Calculated properties

crystal & space group & case & theory & remark & result \\
\hline
Na3CrO4 & - & (100) film, about 10 Å thick (on the ordered crystal's own axes), with Se for the outermost O & PBEsol & - & D(E) averaged from about 0.2 eV below to about 0.2 eV above EF 0.546 states/eV per atom; spin polarization near the Fermi level 100 %; maximum spin magnetic moment on a single atom 0.888 Bohr magnetons \\
Pd3Au(100) surface & I4/mmm, No. 139 & 3.9 Å thick & HSE06 & - & D(E) averaged from about 0.2 eV below to about 0.2 eV above EF 0.555 states/eV per atom \\
La5In3(101) surface & I4/mcm, No. 140 & 11.0 Å thick & PBEsol & - & D(E) averaged from about 0.2 eV below to about 0.2 eV above EF 1.217 states/eV per atom \\
RhPt2B(100) surface & Pmmn, No. 59 & 6.9 Å thick & r2SCAN & - & D(E) averaged from about 0.2 eV below to about 0.2 eV above EF 0.745 states/eV per atom \\
IrGe(110) surface & Pnma, No. 62 & 7.5 Å thick & r2SCAN & - & D(E) averaged from about 0.2 eV below to about 0.2 eV above EF 0.495 states/eV per atom \\
Ti3W3Al2 & R32, No. 155 & - & PBEsol & - & D(E) averaged from about 0.2 eV below to about 0.2 eV above EF 1.116 states/eV per atom; Hill shear modulus 69.31 GPa; VRH Young's modulus 184.6 GPa; elastic tensor component C11 271.5 GPa; elastic tensor component C12 133.8 GPa; elastic tensor component C13 139.5 GPa \\
Pd2AgSn(110) surface & Fm-3m, No. 225 & 6.8 Å thick & PBEsol & - & D(E) averaged from about 0.2 eV below to about 0.2 eV above EF 0.474 states/eV per atom \\
Pd2PtSn2 & Cmc2_1, No. 36 & - & r2SCAN & - & D(E) averaged from about 0.2 eV below to about 0.2 eV above EF 0.321 states/eV per atom \\
YSc5S6 & C2/m & (010) surface, 11.0 Å film & BEEF-vdW & doubtful & D(E) averaged from about 0.2 eV below to about 0.2 eV above EF 0.518 states/eV per atom \\
Y4ScCu5(110) surface & P4/mmm, No. 123 & 9.6 Å thick & HSE12 & - & D(E) averaged from about 0.2 eV below to about 0.2 eV above EF 0.689 states/eV per atom \\
YNbSi(100) surface & I4/mmm, No. 139 & 7.9 Å thick & r2SCAN+SOC & - & D(E) averaged from about 0.2 eV below to about 0.2 eV above EF 1.123 states/eV per atom \\
Y5Zn & P4/mmm & - & PBEsol & - & D(E) averaged from about 0.2 eV below to about 0.2 eV above EF 1.300 states/eV per atom; Hill shear modulus 28.09 GPa; VRH Young's modulus 70.13 GPa; elastic tensor component C11 82.93 GPa; elastic tensor component C12 25.14 GPa; elastic tensor component C13 33.35 GPa \\